First-principles data

monoclinic hafnium dioxide, vanadium dopant on a hafnium site, charge +2, spin 1/2, about C1 symmetry, nucleus: Hf with 7 O at 2.02 to 2.21 Å, 2.19 Å from the atom with the most spin by r2SCAN on HSE06 geometries (remark: hardly checked against measurements for such a metal; a lower, rearranged state exists; the isotropic part lacks core polarization) -> isotropic ¹⁷⁷Hf hyperfine coupling a -15.7 MHz, axial ¹⁷⁷Hf hyperfine coupling b (A∥ = a + 2b) -0.68 MHz
ordered Hf0.5Zr0.5O2 (No. 7), aluminum-vacancy pair (Al_Zr–Va_O), polar orthorhombic phase, Hf and Zr in alternate (001) planes, charge 0, spin 1/2, on the O site with 2 Hf and 2 Zr at a mean 2.19 Å, about C1 symmetry, nucleus: Hf with 6 O at 2.03 to 2.25 Å, 3.44 Å from the atom with the most spin by HSE06 (remark: hardly checked against measurements for such a metal; the isotropic part lacks core polarization) -> isotropic ¹⁷⁷Hf hyperfine coupling a 13.2 MHz, axial ¹⁷⁷Hf hyperfine coupling b (A∥ = a + 2b) 6.09 MHz